Task: estimate the r2SCAN+rVV10 result for atomic nitrogen adsorbed on the clean (100) facet of Ni (θ = 1.04 nm⁻²) (remark: this method missed its lab check).
Answer: adsorption energy (negative if bound) -5.99 eV and adsorption energy (against half a free N2 molecule) -1.19 eV

Task: estimate the GGA-PBEsol result for randomly placed Mo atoms on W sites in W in Im-3m (6.0 per 100 lattice sites).
Answer: typical distance from Mo to the nearest Mo 3.22 Å, typical distance from Mo to the nearest W 2.72 Å and typical distance from W to the nearest W 2.72 Å

Task: estimate the GGA-PBEsol result for the band of the symmetric C-H stretch of CH3 bonded to three Ru (one mode per cell) at the reacting site after the step InMe3 → InMe2* + Me* on clean Ru(0001) surface (slab model with a cell area of 1.0 nm²) (remark: such values missed their lab check in r2SCAN+rVV10; the product may have lower forms).
Answer: harmonic wavenumber 2645 cm-1

Q: What does G0W0@ωB97X-D3(BJ)//ωB97X-D3(BJ) give for gaseous MgMe(OH) (name: hydroxo(methyl)magnesium) (remark: not checked against measurements)?
A: The binding energy of occupied level 2 (counted from the highest, with levels of like energy grouped) is 10.8 eV, the binding energy of occupied level 3 (counted from the highest, with levels of like energy grouped) is 13.4 eV, the binding energy of occupied level 4 (counted from the highest, with levels of like energy grouped) is 16.0 eV, the binding energy of occupied level 5 (counted from the highest, with levels of like energy grouped) is 21.3 eV and the binding energy of occupied level 6 (counted from the highest, with levels of like energy grouped) is 29.2 eV.

Task: estimate the r2SCAN on HSE06 geometries result for a substitutional nickel impurity at the germanium site in tetragonal germanium dioxide (charge -1, spin 1/2, about D2h symmetry, nucleus: O with 2 Ge at 1.81 Å and 1 Ni at 2.00 Å, 2.0 Å from the atom with the most spin, mean of 2 alike) (remark: in a test radical the isotropic part was over 25% off the all-electron value).
Answer: isotropic ¹⁷O hyperfine coupling a -94.4 MHz and axial ¹⁷O hyperfine coupling b (A∥ = a + 2b) -12.0 MHz

Q: What does r²SCAN give for yttrium in place of an tungsten atom in amorphous W2C (sample mean, one value per site) (remark: not checked against measurements; a learned potential made the glass; some hops end in hardly any well; sites were chosen for an easy hop of the host's atom)?
A: The barrier to hop into a neighbouring W vacancy is 0.29 eV and the activation energy of the vacancy hop relative to W's own (barrier difference less binding) is -1.42 eV.

Task: estimate the r2SCAN with semicore states result for an O atom (bonded to 1 Ga and 3 Zn at 1.84 to 2.27 Å) in amorphous oxide of Ga and Zn in the atomic ratio 2:1 (sample 8, generated by quenching, no defect introduced) (remark: such values missed their lab check; a learned potential made the glass).
Answer: quadrupole coupling C_Q of ¹⁷O 2.65 MHz

Task: estimate the LAK on r2SCAN geometries result for SiGe (F-43m) with V on 6.25% of the Si sites (1.5×10²¹ cm⁻³) (ordered alloy, periodic array of neutral dopants, at the undoped r2SCAN lattice, no spin-orbit coupling) (remark: not checked against measurements).
Answer: Fermi level below the valence band edge (undoped host with as many holes in rigid bands) 0.442 eV and density of states at the Fermi level (undoped host with as many holes in rigid bands) 5.6e+21 per eV per cm³

Q: What does r2SCAN+rVV10 give for Zn(C2H5)2/Nb(110) (clean surface) (adsorbed as the whole molecule, 0.81 per square nanometre) (remark: at best metastable, as a reacted form is lower in r2SCAN+rVV10)?
A: The shortest bond from adsorbate Zn to surface Nb is 2.71 Å, the shortest bond from adsorbate C to surface Nb is 2.31 Å, the shortest bond from adsorbate H to surface Nb is 2.14 Å, the largest change in Zn-C bond length on adsorption is 0.262 Å, the largest change in C-H bond length on adsorption is 0.047 Å and the largest change in C-C bond length on adsorption is -0.011 Å.

Task: estimate the HISS result for a Ga vacancy near the interface of SiO2 on the polar faces of Al0.25Ga0.75N (1.2 Å into the Al0.25Ga0.75N from interface 2, the N face, (000-1), of Al0.25Ga0.75N against SiO2, at a site bonded to 4 N, Fermi level at the VBM of Al0.25Ga0.75N, against α-Ga) (remark: one site in one model; the defect moves or rebonds away from this site; a hybrid's energy for a metal is a doubtful reference; not checked against measurements).
Answer: formation energy (charge -1) 8.60 eV and formation energy (charge -2) 10.87 eV

Task: estimate the TASK on r2SCAN geometries result for P-doped In2O3 (Ia-3, 6.25% of In sites substituted, 1.9×10²¹ cm⁻³) (neutral impurity under periodic boundary conditions, site surrounded by 6 O, site-symmetry group 2, cell held at the undoped r2SCAN lattice, without spin-orbit coupling) (remark: not checked against measurements; the host is distorted throughout the cell; one dopant per cell can't show mixed charge states).
Answer: number of free electrons per dopant 2

Q: What does r2SCAN+rVV10 give for SiMe3(NHSiMe3) adsorbed on chlorinated monoclinic HfO2(-111), with 2.3 terminal Cl and 6.9 bridging Cl per nm² (coverage 0.76 per nm², intact)?
A: The shortest nonbonded distance from adsorbate H to surface Cl is 2.62 Å.

Task: estimate the HSE06 on r2SCAN geometries result for an O atom (bonded to 1 In, 1 Ga and 1 Zn; 3.28 Å from the defect) at an O vacancy holding one H (charge -1; as H on metal; the missing O was bonded to 2 In, 1 Ga and 1 Zn; nearest metals In at 1.8 Å, Zn at 1.9 Å, Ga at 2.3 Å, In at 2.6 Å and Zn at 3.0 Å) in am-InGaZnO4 (remark: such values missed their lab check; a learned potential made the glass; it may ionize in a larger cell; metals trap two of the electrons, and in HSE06 such forms are almost never as stable as charge +1).
Answer: quadrupole coupling C_Q of ¹⁷O 4.29 MHz

Task: estimate the HSE result for interstitial B in α-quartz SiO2 in P3221 (net spin 1 μB at charge +2 and 0 μB at charge +1, in a metastable form at charge +1) (remark: one charge is never the lowest (negative U); one vibration describes it poorly; such barriers missed their lab check, and real ones can be far lower).
Answer: classical capture barrier from the configuration-coordinate curves (electron capture at charge +2) 1.52 eV, Marcus capture barrier (electron capture at charge +2) 0.16 eV, classical capture barrier from the configuration-coordinate curves (hole capture at charge +1) 0.04 eV and Marcus capture barrier (hole capture at charge +1) 0.06 eV

Q: What does harmonic transition-state theory on rev-vdW-DF2 give for the reaction CHCHCCHCCH* → CHCCHCCH* + CH* on Ir(100) (remark: this method missed its lab check on barriers)?
A: The log10 of the forward rate constant in s⁻¹ (200 °C) is 1.7, the log10 of the forward rate constant in s⁻¹ (300 °C) is 3.7, the log10 of the forward rate constant in s⁻¹ (400 °C) is 5.1 and the log10 of the backward rate constant in s⁻¹ (300 °C, per site at unit coverages) is 1.9.

Task: estimate the r²SCAN result for P replacing Si at a Si dangling bond with two C and one N back bonds near the 4H-SiC(112̄0)/nitrided SiO₂ interface (d = 0.7 Å into 4H-SiC from interface 2) (remark: one site in one model; the same calculation in HSE06 missed its lab check).
Answer: transition level above valence band of 4H-SiC (+1/0) 0.24 eV